Calculated properties

DFT-r2SCAN run on WPd12Zn3 (P4/mmm) finished: average Bader volume per W atom = 13.5 Å³, average Bader volume per Pd atom = 15.5 Å³, average Bader volume per Zn atom = 11.4 Å³